First-principles data

Crystal, Space group, System, Method, Remark, Result
Co4Zn4Sn2SiGe, Imm2, -, PBEsol+DMFT, -, largest lasting magnetic moment of any d shell in the paramagnetic regime 0.133 μ_B; largest instantaneous d-shell magnetic moment 1.327 μ_B; quasiparticle mass enhancement factor m*/mb 1.283
CuCoMo3Nb3, R3, "Li(Cu), sublattice concentration 1/4", PBEsol+DMFT, -, largest lasting magnetic moment of any d shell in the paramagnetic regime 0.438 μ_B; largest instantaneous d-shell magnetic moment 1.788 μ_B
Co8C3N, C2/m, -, PBEsol+DMFT, -, largest lasting magnetic moment of any d shell in the paramagnetic regime 0.235 μ_B; largest instantaneous d-shell magnetic moment 1.477 μ_B; quasiparticle mass enhancement factor m*/mb 1.565
W2MnB2, P4/mbm, "Re substituting for Mn, 1 in 6", PBEsol+DMFT, not the ground state, largest lasting magnetic moment of any d shell in the paramagnetic regime 1.931 μ_B; largest instantaneous d-shell magnetic moment 2.536 μ_B
Al3NiTa2, R-3m, -, PBEsol+DMFT, -, largest lasting magnetic moment of any d shell in the paramagnetic regime 0.057 μ_B; largest instantaneous d-shell magnetic moment 0.991 μ_B
Cu3Au-type Ir3Ti, -, -, PBEsol+DMFT, -, largest lasting magnetic moment of any d shell in the paramagnetic regime 0.069 μ_B; largest instantaneous d-shell magnetic moment 1.565 μ_B
MnGa2Se4 (manganese selenogallate), I-4, "Al(Mn), sublattice concentration 1/5", PBEsol+DMFT, -, largest lasting magnetic moment of any d shell in the paramagnetic regime 4.780 μ_B; largest instantaneous d-shell magnetic moment 4.804 μ_B
L12 Fe3Ga, Pm-3m, -, PBEsol+DMFT, -, largest lasting magnetic moment of any d shell in the paramagnetic regime 1.772 μ_B; largest instantaneous d-shell magnetic moment 2.322 μ_B